DFT results

Ca3CoVO6 (C2/c); PBE+U; net moment: 0.36 μB/atom
B2 PdIn, at 9 GPa; GGA-PBE; volume: 16.9 Å³/atom
SnPtS4 (P2/m), (001)-plane biaxial strain: -1.5%; PBE+D3(BJ) (remark: without LO-TO splitting); top optical phonon: 336 cm-1
WP (P-6m2); GGA-PBE; density of states within about 0.2 eV of the Fermi level: 0.377 states/eV per atom; mean Fermi velocity: 6.878 10⁵ m/s; shear modulus (Hill average): 145.1 GPa; Young's modulus (Hill average): 362.8 GPa; elastic constant C11: 371.7 GPa; elastic constant C12: 135.1 GPa
RbKAl2Br8 (Cmmm); GGA-PBEsol; hole mass (harmonic mean over directions): 2.412 m_e
Ti3VO8 (Cmmm), Cmmm starting geometry, form 1; GGA-PBEsol; energy of formation: -2.92 eV/atom
Ga4P3As (Amm2), +2.25% axial strain in the [100] direction; GGA-PBEsol; longest distance from P to its first shell of neighbours: 2.396 Å; mean transverse strain: -0.519 %
AuInCl4 (C2/m); PET-OMAD-S+D3(BJ) (machine-learned potential); lowest optical phonon at the zone centre (negative if imaginary): -113.3 cm⁻¹